Calculated properties

Calculations on the vacancy-O pair (V$_{Se}$–O$_{Se}$) in 2H-WSe$_{2}$ (P6$_{3}$/mmc, #194) (2H polytype, at the measured lattice, charge 0, C3v symmetry, local vibrational mode: the 2nd highest of 2, 2-fold degenerate) with r²SCAN yield a ν$_{harm}$(¹⁸O) − ν$_{harm}$(¹⁶O) for isotopic substitution of the defect O of -26.9 cm^-1.